Simulation summary

With r2SCAN, we obtain for hexagonal GaAuAg [P-6m2] a formation energy from the elements of -0.10 eV per atom.